DFT results

crystal	system	functional	remark	result
bare (110) face of RuAl	Al atom (bonded to 2 C and Cl, and to 2 Ru and Al of the surface) of intact adsorbed AlMe2Cl, coverage 1.00 per nm²	RPBE ΔSCF on r2SCAN+rVV10 geometries	its lab check passed, but had no case like this; at best metastable, as a reacted form is lower	Al 2p3/2 relative binding energy (substrate line set to zero) 1.25 eV
Si-I	cobalt substitutional, charge -1, spin 1, about Cs symmetry, nucleus: Si with 4 Si at 2.33 to 2.36 Å, 3.89 Å from the atom with the most spin, mean of 4 alike	DD-PBE0 on HSE06 geometries	-	Voronoi spin population of the atom 0.023 electrons
Zr solute at the Σ9(221)[1-10] STGB in fcc Cu	substituting on the most open Cu site, one solute atom per 0.77 nm²	r²SCAN	this method missed its lab check	E_seg relative to a substitutional site in bulk Cu (negative if bound) -0.75 eV
the gas-phase addition MoO2F2 + HCHO → Mo(HCOO)(OH)F2	-	CCSD(T)//ωB97X-D3(BJ)	not checked against measurements	heat of reaction ΔH at 298 K 12.2 kJ mol⁻¹